LAK on r2SCAN geometries run on low-density amorphous InGaZnO4 (4.75 g/cm³), In atom (bonded to 5 O; 3.90 Å from the defect) at an O vacancy holding one H (charge -1; as H on metal; the missing O was bonded to 1 Ga and 3 Zn; nearest metals Ga at 1.7 Å, Zn at 1.8 Å, Zn at 2.1 Å, Ga at 3.7 Å and In at 3.7 Å) (remark: such values missed their lab check, which had only other elements; a learned potential made the glass; it may ionize in a larger cell; metals trap two of the electrons, and in HSE06 such forms are almost never as stable as charge +1) finished: quadrupole coupling C_Q of ¹¹⁵In = -263 MHz